Calculated properties

With rev-vdW-DF2, we obtain for TaPtS2Te2 (P2/m) a mean distance from the Ta site to its 4 nearest neighbours of 2.467 Å. Calculations on La2Ta2C3 (C2/m) with r2SCAN yield a mean distance from the Ta site to its 4 nearest neighbours of 2.151 Å.